Calculated properties

YSnTe (P4/nmm)
functional: r2SCAN+rVV10
avg. Im ε_inter for λ from 800 to 2500 nm: 13

LaIrAl11 (C2/m)
functional: r2SCAN
C44: 48.7 GPa
C55: 49.5 GPa
C66: 58.6 GPa
C15: 0.6 GPa
C25: -14.5 GPa
C35: 5.5 GPa

Cu2NiS4 (Imma)
functional: r2SCAN
interband part of Im ε(ω) at a photon energy of 0.5 eV: 64
interband part of Im ε(ω) at a photon energy of 0.75 eV: 43
interband part of Im ε(ω) at a photon energy of 1 eV: 31
interband part of Im ε(ω) at a photon energy of 1.25 eV: 24
interband part of Im ε(ω) at a photon energy of 1.5 eV: 21
interband part of Im ε(ω) at a photon energy of 2 eV: 14

PtBr4 (P2/c)
functional: r2SCAN+rVV10
formation energy from the elements: -0.31 eV atom⁻¹
experiment: PtBr4 (orthorhombic, Pbca): formation enthalpy -159 kJ/mol

RaGdB12 (P4/mmm)
functional: r2SCAN
net magnetization: 0.00 μ_B/atom

Hf4TiN5 (R-3m)
functional: r2SCAN
G: 171 GPa
Young's modulus (Y): 426 GPa
Poisson's ratio: 0.24
density: 12.3 g cm⁻³
bulk modulus −V(∂P/∂V): 278 GPa
universal anisotropic index: 0.34

CeTeI (Pmmn)
functional: r2SCAN+rVV10
in-plane m_e*: 14 m_e
electron density-of-states effective mass: 17 m_e
CB effective density of states at 300 K: 1.8e+21 cm⁻³
ΔE to next CB (same spin): 0.00 eV
DOS effective mass m*_DOS (holes): 32 m_e
N_v at 300 K: 4.5e+21 cm⁻³

La2Ir3CuAl4 (P-4m2)
functional: r2SCAN
remark: metallic, and in good metals electrons carry most of the heat
B/G: 5.68
longitudinal speed of sound: 4.12 km s⁻¹
transverse sound velocity: 1.56 km s⁻¹
Debye velocity: 1.77 km s⁻¹
Debye temperature θ_D: 197 K
lower limit of lattice thermal conductivity: 0.57 W m-1 K-1

Sc3Zr3MnAs2 (P-62m)
functional: r2SCAN
principal component of the electric field gradient at the scandium site: -3.72 ×10²¹ V/m²
η of the EFG at Sc: 0.05
unsigned quadrupole coupling constant (QCC) of Sc: 19.8 MHz
highest pure quadrupole resonance frequency of scandium: 4.24 MHz
principal component of the electric field gradient at the zirconium site: 2.82 ×10²¹ V/m²
η of the EFG at Zr: 0.06

Cu2SbF8 (C2/m)
functional: r2SCAN
density of states at the Fermi energy including spin-orbit interaction: 0.16 per eV per atom

BaAgPb2F8 (P-1)
functional: r2SCAN shifted to the HSE06 gap
calculated blueshift of the absorption onset from the bandgap: 0.03 eV
energy at which direct absorption first reaches 10 per micrometre: 4.59 eV
coefficient of direct absorption for 589 nm light: 0.00 per μm
η_max of an ideal 0.5 μm thick solar cell (direct transitions only): 10.6 %

C2H3O3PPb (R-3)
functional: r2SCAN+rVV10
Pb 6s orbital occupancy per atom: 1.9
Pb 6s-band center vs. VBM (occupied states): -4.64 eV
Pb 6p orbital occupancy per atom: 0.9
Pb 6p-band center vs. VBM (occupied states): -3.11 eV
H 1s orbital occupancy per atom: 0.7
H 1s-band center vs. VBM (occupied states): -5.57 eV

WRh3Ga2 (P4/mmm)
functional: r2SCAN
width of the photon-energy range with hyperbolic dispersion: 0.00 eV
avg. Im ε_inter for λ from 800 to 2500 nm: 32

Pd5Cu4Ga (P4/mmm)
functional: r2SCAN
Pd 4d projected DOS at the Fermi level (states/eV per Pd atom): 0.18
Cu 3d projected DOS at the Fermi level (states/eV per Cu atom): 0.15
Ga 4s projected DOS at the Fermi level (states/eV per Ga atom): 0.041
Ga 4p projected DOS at the Fermi level (states/eV per Ga atom): 0.27

NiPd7Pt4 (P-3m1)
functional: r2SCAN
C11: 329 GPa
C12: 165 GPa
C13: 148 GPa
C33: 311 GPa
C44: 45.1 GPa
C14: -19.1 GPa

C12H8N4S4Zn (C2/c)
functional: r2SCAN+rVV10 shifted to the HSE06 gap
energy at which direct absorption first reaches 1 per micrometre: 3.79 eV
calculated blueshift of the absorption onset from the bandgap: 0.04 eV
energy at which direct absorption first reaches 10 per micrometre: 4.48 eV
coefficient of direct absorption for 589 nm light: 0.00 per μm
η_max of an ideal 0.5 μm thick solar cell (direct transitions only): 0.3 %